* reaction Ni(Me-amd)2(g) + 7 CH3CH2OH(g) → Ni(s) + 7 CH2CHOH(g) + 2 N2(g) + 8 CH4(g), Me-amd: N,N'-dimethylacetamidinate: ωB97M(2) with measured sublimation enthalpies (remark: the same calculation in ωB97M-V missed its lab check) reaction enthalpy at 298 K 1.24 eV
* reaction Mo(CH2CHCH2)Cp(CO)2(g) + 16/3 O3(g) → Mo(s) + 8 CO2(g) + 2 CO(g) + 5 H2(g): ωB97M(2) with measured sublimation enthalpies (remark: the same calculation in ωB97M-V missed its lab check) reaction enthalpy at 298 K -42.43 eV